With r2SCAN meta-GGA, we obtain for fluorine interstitial migration in rock-salt MgO (space group Fm-3m) (q = -1) a three-dimensional migration energy of 0.83 eV. With r²SCAN+rVV10 with HSE06 band edges, we obtain for a missing gallium atom in 3R-GaSe (position 3a, x/a = 0, y/b = 0, z/c = 0.1) (remark: further charges may be stable) an emission bandwidth at room temperature for hole capture by a center of charge -2 of 0.30 eV. Calculations on the (101) surface of In2TiO5 (space group Pnma) (ending in TiO2 over InO, from the bulk band edges) with HSE06 hybrid DFT yield a CBM depth below vacuum of 4.03 eV. Calculations on a random alloy of Sn0.5Pt0.5O2 (space group P42/mnm) with r2SCAN meta-GGA (remark: The cell didn't keep the structure that is given, since the atoms of one kind of site moved 0.13 Å together, so its values are those of a distorted form) yield a formation energy of -1.23 eV/atom. Calculations on TaTiO₄ (space group Cmmm) with r2SCAN meta-GGA yield a DOS at EF with SOC of 0.37 per eV per atom and a SOC-corrected cohesive energy of 7.04 eV/atom. Calculations on ZnSO₄ (110) (space group Cmcm) (outermost layer O, subsurface S and 2 O, from the bulk band edges) with r2SCAN meta-GGA yield a CBM depth below vacuum of 5.68 eV. With HSE06 hybrid DFT, we obtain for hydrogen at an interstitial site in Bi₄P₆Se₁₈ (space group P-1) a (+/−) thermodynamic transition level above the valence band edge of 1.48 eV and a (+/−) thermodynamic transition level below the conduction band edge of 0.57 eV. Calculations on Al₇Au₃Ho (0001) (space group R-3c) (outermost layer half a plane of Ho, subsurface 3 Al) with r2SCAN meta-GGA yield a work function φ of 3.98 eV. With HSE06 hybrid DFT, we obtain for La₂BaTe₄ (130) (space group Cmcm) (outermost layer BaTe, subsurface 2 Te, from the bulk band edges) a CBM depth below vacuum of 3.70 eV. Calculations on antisite aluminum on the zinc sublattice in AlZn₂CuSe₄ (space group I-42m) (under the most favorable growth conditions for the defect) with r²SCAN with HSE06 band edges yield an E_f(q = +1, EF = E_VBM) of -0.66 eV, an E_f(q = 0, EF = E_VBM) of 1.56 eV and an E_f(q = -1, EF = E_VBM) of 4.36 eV. Calculations on Zr on Dy's site in KDyS2 (space group R-3m) with r²SCAN+rVV10 with HSE06 band edges (remark: further charges may be stable; 4f levels left out) yield a (+/0) thermodynamic transition level above the valence band edge of 2.43 eV and a (+/0) thermodynamic transition level below the conduction band edge of 0.79 eV. Calculations on the (100) surface of olivine-type CaYGaO4 (space group Pnma) (ending in GaO over 2 O, from the bulk band edges) with r2SCAN meta-GGA yield a CBM depth below vacuum of 2.66 eV. Calculations on PdSeO₃ (space group P2₁/m) with r²SCAN+rVV10 yield a layer height h from lowest to highest nucleus of 4.00 Å, an interlayer d-spacing of the bulk of 6.07 Å and a nearest atom-pair distance across the interlayer gap of 2.90 Å. With r²SCAN+rVV10, we obtain for the (100) surface of Bi2O2(TeO3) (space group Aem2) (ending in 2 O over Bi) a cleavage energy per unit area of 39.7 meV/Å^2 and a directionally averaged tensile surface stress of -0.2 N/m. Calculations on the complex formed by a nitrogen atom occupying an oxygen lattice site and an aluminum atom occupying a germanium lattice site in rutile GeO₂ (space group P4₂/mnm) with HSE06 hybrid DFT (remark: Al_Ge–N_O(+3) has rearranged away from the named sites) yield a defect magnetic moment μ in the q = +3 state of 1 Bohr magnetons. Calculations on antisite selenium on the molybdenum sublattice in 2H-MoSe₂ (space group P6₃/mmc) with HSE06 hybrid DFT (remark: further charges may be stable) yield a (0/−) thermodynamic transition level above the valence band edge of 0.73 eV and a (0/−) thermodynamic transition level below the conduction band edge of 0.68 eV.